According to DFT-PBEsol, Ti2NF2Cl (Pmmm) has a calculated bandgap of 0.00 eV. According to MACE-MPA-0 (machine-learned potential), Pt2CuAl6 (No. 139) (+0.75% biaxial strain in the (001) plane) has an E(ε) − E(0) of 0.744 meV atom⁻¹ and a mean in-plane stress (negative in compression) of 0.941 GPa. At the PW91 level, LaScO3 (R-3c) (remark: doubtful) shows an effective mass of electrons of 1.19 m0. At the GFN1-xTB (tight binding) level, Sn2Si3 (Imm2) (-0.5% biaxial strain in the (100) plane) shows a V/N of 25.6 A^3/atom. In experiments on YMnO3 (hexagonal, P63cm), the saturation moment per atom is 0.04 μB (in a saturating field, average per Mn over oxygen-deficient strained film on Al2O3 with coexisting ferromagnetic and antiferromagnetic regions, SQUID magnetometry). At the DFT-PBE level, paraelectric hexagonal YMnO3 (P63/mmc) (+2% biaxial strain in the (10-10) plane) shows a net spin moment of 0.80 μB/atom. At the PET-OMat-S (machine-learned potential) level, MnFe2Pd2Ni7 (P4mm) (-1% biaxial strain in the (001) plane) shows a V/N of 11.9 A^3/atom. At the DFT (LDA) level, PdMn (No. 123) (on the lattice of NiMn) (remark: doubtful) shows an average band velocity magnitude at E_F of 3.846 10⁵ m/s. Measurements on CaSe (Fm-3m) find a band gap of 3.85 eV (NaCl structure, 2 K, indirect, X-Gamma). According to r²SCAN+D3(BJ), NaCl-type calcium selenide has a calculated bandgap of 2.50 eV. At the GW (G0W0 from PBE) level, Pb2CaMoO6 (Fm-3m) (remark: doubtful: the step to a band edge, which was taken from another method's bands, may not hold here) shows a calculated bandgap of 1.91 eV. At the BLYP level, TiCuAl2 (R3m) shows a density of states within about 0.2 eV of the Fermi energy of 0.638 states/eV per atom and an average band velocity magnitude at E_F of 3.072 10⁵ m/s. According to r²SCAN+D3(BJ), Bi2Sb2SeTe5 (R3m) has a calculated bandgap of 0.19 eV. According to DFT (LDA), CoNiGeSi (Pmn21) has a largest Ge–ligand distance in the first coordination shell of 2.689 Å. According to SevenNet-0 (machine-learned potential), CoRuTa4 (No. 123) has a formation enthalpy of 0.10 eV atom⁻¹. At the DFT-r2SCAN level, CdMn6CrO12 (No. 148) shows a max. atomic spin moment m_s of 3.860 μB. According to DFT (LDA), SnSi4CGe4 (No. 160) (at 3 GPa) has a V/N of 19.2 A^3/atom. At the DFT-PBEsol level, Zr2TiN3 (P2/m) shows a ρ of 6.823 g/cm3, an average nearest-neighbour interatomic distance of 2.190 Å, an a of 5.454 Å, a lattice parameter b of 3.153 Å, a lattice constant c of 7.709 Å and a lattice parameter β (conventional cell) of 90.06 deg.